Simulation summary

crystal & symmetry & case & theory & remark & result \\
\hline
PdSi & Pnma & MnP-type structure, axes b < a < c, in tension along [100], other stresses relaxed & r²SCAN & past the first instability in r2SCAN & strain energy at 15% tensile strain 102.3 meV atom⁻¹; strain energy at 17.5% tensile strain 131.2 meV atom⁻¹; strain energy at 20% tensile strain 160.5 meV atom⁻¹ \\
C (carbon) & P6$_{3}$/mmc, no. 194 & graphite-like structure, under pure shear stress on (10$\bar{1}$0) along [$\bar{1}$2$\bar{1}$0] & r²SCAN+rVV10 & past the first instability in r2SCAN+rVV10 & elastic strain energy per atom at a shear strain of 1.4% 2.5 meV atom⁻¹; elastic strain energy per atom at a shear strain of 3.5% 15.3 meV atom⁻¹; elastic strain energy per atom at a shear strain of 7% 61.0 meV atom⁻¹; elastic strain energy per atom at a shear strain of 10.5% 136.5 meV atom⁻¹; elastic strain energy per atom at a shear strain of 14% 240.8 meV atom⁻¹; elastic strain energy per atom at a shear strain of 17.5% 372.2 meV atom⁻¹ \\
CoAl & Pm-3m & in biaxial tension in (110), equal strains in the plane, free along its normal & r²SCAN & run without spin, though a magnetic state lies lower at the highest stress & strain energy at 0.8% biaxial strain 1.8 meV atom⁻¹; strain energy at 2% biaxial strain 11.5 meV atom⁻¹; strain energy at 4% biaxial strain 43.4 meV atom⁻¹; strain energy at 6% biaxial strain 91.7 meV atom⁻¹; strain energy at 8% biaxial strain 152.3 meV atom⁻¹; strain energy at 10% biaxial strain 222.1 meV atom⁻¹ \\
Ru & P63/mmc & ordered alloy with Li on 1 of 16 Ru sites, neutral Ru15Li cell of symmetry P-6m2, in tension along [0001], other stresses relaxed & r²SCAN & run without spin, though a magnetic state lies lower at the highest stress & strain energy at 1% tensile strain 2.0 meV atom⁻¹; strain energy at 2.5% tensile strain 12.0 meV atom⁻¹; strain energy at 5% tensile strain 44.9 meV atom⁻¹; strain energy at 7.5% tensile strain 93.2 meV atom⁻¹; strain energy at 10% tensile strain 150.0 meV atom⁻¹; strain energy at 12.5% tensile strain 209.9 meV atom⁻¹ \\